At the r2SCAN+rVV10//rev-vdW-DF2 level, the reaction CH3CH2I* → CH3CHI* + H* on Rh(111) precovered with 2.5 Me-amd per nm² (1.57 nm² cell, Me-amd: N,N'-dimethylacetamidinate) (remark: not checked against measurements; the slab's lower magnetic state isn't used) shows a reaction energy for separately adsorbed reactants and products of 0.31 eV.
At the HISS level, an O vacancy near the interfaces of ZrO$_{2}$ over SiO$_{2}$ on Si(001) (0.4 Å into amorphous SiO$_{2}$ from interface 3 (second SiO$_{2}$/ZrO$_{2}$ interface), site bonded to 1 Si and 2 Zr) (remark: one site in one model; the same calculation in HSE06 missed its lab check) shows a thermodynamic charge-state transition energy (+2/0) from the top of the silicon valence band of 0.06 eV.
According to HSE06 ΔSCF on r2SCAN+rVV10 geometries, an Al atom (in C2H8AlN2; bonded to N and C, and to 2 N of the surface) of the adsorbed product of the step N-AlEt2* + N2H4 → N-AlEt(NHNH2)* + C2H6 (earlier: AlEt3 monomer binds at N-H and loses Et as C2H6) on AlN(10-10), with one NH2 on each top Al and one H on each top N (coverage 1.08 per nm²) (remark: its lab check passed, but had no case like this; the product may have lower forms) has an aluminum 2p3/2 core-electron binding energy shift (ΔCEBE) from the same level in the substrate of -0.21 eV.
According to r2SCAN+rVV10//rev-vdW-DF2, CH$_{3}$CH$_{2}$I(a) → CH$_{2}$CH$_{2}$I(a) + H(a) on Ru(0001) precovered with 2.9 trimethylenemethane/nm² (1.02 nm² cell, tmm: trimethylenemethane) (remark: not checked against measurements; an adsorbed state may be short-lived) has a reaction energy for separately adsorbed reactants and products of 0.37 eV.
At the r2SCAN+rVV10//rev-vdW-DF2 level, the reaction Al(CH3CH(CH2)CH3)(Cp)* → Al(Cp)* + CH3CH(CH2)CH3* on Al-terminated D023-ZrAl3(110) (remark: this method puts whole depositions too far uphill) shows a reaction energy for separately adsorbed reactants and products of -0.14 eV.
According to r²SCAN, a complex of a F atom occupying an O lattice site and a missing In atom in bixbyite In$_{2}$O$_{3}$ [No. 206] (at the In site with 6 O neighbors (average distance 2.19 Å), spin moment 1 μB in the +1 charge state and 0 μB in the 0 charge state) (remark: one charge is never the lowest (negative U); a lower electronic state was found; the host also self-traps holes; from an extrapolated curve; such barriers missed their lab check, and real ones can be far lower) has a classical hole capture barrier at charge 0 from the configuration coordinate diagram of 0.00 eV.
At the harmonic transition-state theory on RPBE//rev-vdW-DF2 level, the reaction AlH(iPr-amd)* → AlH* + iPr-amd* on Al-terminated NiAl(100) (iPr-amd: N,N'-diisopropylacetamidinate) (remark: the barrier may be too low, as DFT didn't follow the whole path) shows a log10 k$_{fwd}$ (s⁻¹) at 200 °C of 8.9, a log10 k$_{fwd}$ (s⁻¹) at 300 °C of 9.9, a log10 k$_{fwd}$ (s⁻¹) at 400 °C of 10.5 and a log10 k$_{b}$ (s⁻¹ per site, unit coverages) at 300 °C of 0.2.
At the binary-encounter-Bethe (BEB) theory on G0W0 levels//ωB97X-D3(BJ) level, gaseous Mo(EtCp)2 (name: bis(ethylcyclopentadienyl)molybdenum) (remark: not checked against measurements) shows a total ionisation cross section σ$_{ion}$ for 8 eV electrons of 1.09 Å², a total ionisation cross section σ$_{ion}$ for 10 eV electrons of 3.15 Å², a total ionisation cross section σ$_{ion}$ for 12 eV electrons of 5.49 Å², a total ionisation cross section σ$_{ion}$ for 15 eV electrons of 10.7 Å², a total ionisation cross section σ$_{ion}$ for 20 eV electrons of 20.1 Å² and a total ionisation cross section σ$_{ion}$ for 30 eV electrons of 33.1 Å².